Mg4PdPt (C2/m) | r2SCAN | Fermi-level density of states 0.32 per eV per atom
ScZr4Zn (P4/mmm, no. 123) | r2SCAN | Fermi-level density of states 1.04 per eV per atom
Ba5Ag2 (C2/c, no. 15) | r2SCAN | Fermi-level density of states 1.01 per eV per atom
YAg6F12 (R-3) | r2SCAN | Fermi-level density of states 0.28 per eV per atom
CoSn2 (I4/mcm, no. 140) | r2SCAN | Fermi-level density of states 0.29 per eV per atom
Mg4Pd7Au (P-1, no. 2) | r2SCAN | Fermi-level density of states 0.35 per eV per atom
NiPdPtAu (P4mm, no. 99) | r2SCAN | Fermi-level density of states 0.67 per eV per atom
LaIr4Si2 (P4_2/mnm, no. 136) | r2SCAN | Fermi-level density of states 0.46 per eV per atom
Zr5Cr (C2/m, no. 12) | r2SCAN | Fermi-level density of states 1.31 per eV per atom
La3NTeSe (P2_1/m, no. 11) | r²SCAN+rVV10 | Fermi-level density of states 0.33 per eV per atom
VCo3In2 (P4/mmm, no. 123) | r2SCAN | Fermi-level density of states 0.56 per eV per atom
Ag3Au2Sn (Fddd, no. 70) | r2SCAN | Fermi-level density of states 0.26 per eV per atom
Ni20Sn3B6 (Fm-3m) | r2SCAN | Fermi-level density of states 0.65 per eV per atom
Pd6AgZn2 (Fmmm) | r2SCAN | Fermi-level density of states 0.42 per eV per atom
Ag4AuF5 (Immm) | r2SCAN | Fermi-level density of states 0.087 per eV per atom
TiFe4Al3 (P4/mmm, no. 123) | r2SCAN | Fermi-level density of states 0.43 per eV per atom